DFT results

[r2SCAN] one Mo interstitial in FSG (SiOF) with 7% F, charge +2, mean over cells' lowest sites (remark: this method missed its lab check; the glass is a bond-switching model): d_min(Mo–X), X = any neighbouring atom = 2.17 Å
[r2SCAN] extra Mo atom in OSG (SiCOH) with a methyl group on every Si, charge 0, mean over cells' lowest sites (remark: this method missed its lab check; the glass is a bond-switching model): d_min(Mo–X), X = any neighbouring atom = 1.74 Å
[r2SCAN] Mo interstitial in a-Ga2O3, charge +3, mean over cells' lowest sites (remark: this method missed its lab check; a learned potential made the glass): d_min(Mo–X), X = any neighbouring atom = 2.04 Å
[r2SCAN] Si in Fd-3m, Mo interstitial at the Lomer dislocation, Burgers vector 1/2⟨110⟩, line along ⟨110⟩, glide plane (001), core structure: 5/7 ring, one defect per 15.4 Å of line (remark: the crystal between the cell's cores is strongly sheared): dNN(Mo) at the dislocation core, q = 0 = 2.37 Å, net atomic charge of Mo at the dislocation core from Löwdin population analysis, charge state 0 = 0.24 e, distance of the lowest-energy site from the dislocation core centre, charge state 0 = 4.7 Å, Voronoi excess volume, before segregation, of its most favourable core site at charge 0 = 1.6 %
[r2SCAN] borosilicate glass with four B for every 15 Si, containing one interstitial Mo atom, charge 0, mean over cells' lowest sites (remark: this method missed its lab check; the glass is a bond-switching model): d_min(Mo–X), X = any neighbouring atom = 1.98 Å
[r2SCAN] Mo interstitial in a-HfAl2O5, charge +1, mean over cells' lowest sites (remark: this method missed its lab check; a learned potential made the glass; charge or spin leaves the guest in some cells): d_min(Mo–X), X = any neighbouring atom = 2.12 Å
[r2SCAN] Mo interstitial in a-AlN, charge 0, mean over cells' lowest sites (remark: this method missed its lab check; a learned potential made the glass): d_min(Mo–X), X = any neighbouring atom = 2.08 Å
[PBEsol] Ru in P6_3/mmc, Mo substituting for Ru at the basal ⟨a⟩ edge dislocation, Burgers vector 1/3⟨11-20⟩, line along ⟨1-100⟩, glide plane (0001), one defect per 9.3 Å of line: shortest bond length of Mo at the dislocation core = 2.53 Å, net charge of Mo at the dislocation core from Löwdin population analysis = 0.22 e, lowest-energy site to core center distance = 1.8 Å, Voronoi excess volume of its most favourable core site before segregation = 8.9 %
[r2SCAN] interstitial Mo atom in a-SiO2 with an OH:Si ratio of 1:6, charge +2, mean over cells' lowest sites (remark: this method missed its lab check; the glass is a bond-switching model): d_min(Mo–X), X = any neighbouring atom = 1.85 Å
[r2SCAN] Mo interstitial in a-HfSiO4, charge 0, mean over cells' lowest sites (remark: this method missed its lab check; a learned potential made the glass; charge or spin leaves the guest in some cells): d_min(Mo–X), X = any neighbouring atom = 2.09 Å
[r2SCAN] Mo interstitial in a-Zn2SiO4, charge 0, mean over cells' lowest sites (remark: this method missed its lab check; a learned potential made the glass; charge or spin leaves the guest in some cells; an electronic state is unsure): d_min(Mo–X), X = any neighbouring atom = 2.00 Å
[r2SCAN] Mo interstitial in a-Nb2O5, charge +3, mean over cells' lowest sites (remark: this method missed its lab check; a learned potential made the glass): d_min(Mo–X), X = any neighbouring atom = 1.96 Å
[r2SCAN] an extra Mo atom in amorphous SiOCN with 11% H, charge +2, mean over cells' lowest sites (remark: this method missed its lab check; the glass is a bond-switching model): d_min(Mo–X), X = any neighbouring atom = 2.02 Å
[PBEsol] Ir in Fm-3m, Mo on Ir's site at the 1/2⟨110⟩ 60° dislocation, Burgers vector 1/2⟨110⟩, line along ⟨110⟩, glide plane (111), one defect per 8.1 Å of line: shortest bond length of Mo at the dislocation core = 2.66 Å, net charge of Mo at the dislocation core from Löwdin population analysis = 0.19 e, lowest-energy site to core center distance = 4.7 Å, Voronoi excess volume of its most favourable core site before segregation = 4.3 %
[r2SCAN] interstitial Mo in p-OSG (SiCOH), CH3/Si = 2/3, charge +1, mean over cells' lowest sites (remark: this method missed its lab check; the glass is a bond-switching model): d_min(Mo–X), X = any neighbouring atom = 1.69 Å
[r2SCAN] Mo interstitial in a-Ta2O5, charge +4, mean over cells' lowest sites (remark: this method missed its lab check; a learned potential made the glass): d_min(Mo–X), X = any neighbouring atom = 1.88 Å